Calculations on Ti_Mo substitution at the coincidence-site-lattice interface between tetragonal MoSi2(110) and β-Si3N4(0001) (on the most loosely packed Mo site, 0.53 nm²/solute, 3:1 matched surface cells, rotated 29.9°, Si3N4 strained by 3.1%/2.8%) with DFT (r2SCAN) (remark: not checked against measurements; an idealized interface, with no sites tried inside the Si3N4) yield a segregation energy from substitutional solution in the MoSi2 bulk (negative when the solute is bound) of -0.13 eV.
Calculations on Ru-for-Si substitution at the (211) twin boundary in C11b MoSi2 (Si substitutional site, 1.6 Å off the boundary plane, 1 solute/0.85 nm²) with DFT (r2SCAN) (remark: not checked against measurements; may not be fully relaxed; the solute relaxes over 1 Å off that site) yield a segregation energy from substitutional solution in the MoSi2 bulk (negative when the solute is bound) of -1.87 eV.
With DFT (r2SCAN), we obtain for B substituting for Si at the coincidence interface of tetragonal MoSi2(110) with TiN(001) (substituting for Si 0.2 Å from the interface plane, one solute atom per 1.06 nm², matched at 6:12 surface cells, rotated by 1.7°, TiN strained by 2.7% and -3.8%) (remark: not checked against measurements; an idealized interface, with no sites tried inside the TiN; the solute relaxes over 1 Å off that site) a segregation energy from substitutional solution in the MoSi2 bulk (negative when the solute is bound) of -0.39 eV.
With r²SCAN+rVV10, we obtain for tetragonal MoSi2(110)/graphene-bilayer coincidence interface with S replacing Si (a single solute atom per 0.71 nm², 4:13 in-plane cell ratio, misoriented by 13.9°, graphene strained 2.1%/1.8%) (remark: not checked against measurements; an idealized interface, with no sites tried inside the graphene; the solute relaxes over 1 Å off that site) a minimum segregation energy over all sites, relative to a substitutional site in bulk MoSi2 (negative if bound) of -1.87 eV.